DFT results

Formula; Space group; Method; Remark; Energy of mixing from Ga3AlN4 and In3AlN4 in the Pm structure [meV/atom]
In2GaAlN4; Pm, No. 6; DFT (PBEsol); doubtful: it includes the strain energy of another functional's geometry; -3.325